DFT results

## BaAlGaO3H2 (P-62c)
AM05 results
CBM effective mass: 1.14 m_e